Simulation summary

bare Mo(110), surface Mo atom (bonded to 10 Mo, and to B of the adsorbate; level with the adsorbate-free surface's top heavy atom) beside the adsorbed product of the step BH3 → BH2* + H*, coverage 0.89 per nm² by PBEsol ΔSCF on r2SCAN+rVV10 geometries (remark: its lab check passed, but had no case like this; the product may have lower forms) => binding energy Eb of the molybdenum 3d5/2 level with respect to the Fermi energy after calibration to one experimental line 227.72 eV, ΔBE(Mo 3d5/2) vs. the substrate peak -0.17 eV